DFT results

formula	system	theory	remark	frequency of resonant phonon scattering [THz]
3C-silicon carbide	Mo atom occupying a Si lattice site, neutral defect with 2 unpaired electrons	r2SCAN + T-matrix	not checked against measurements; leaves out scattering by the defect's spin or reorientation	4.4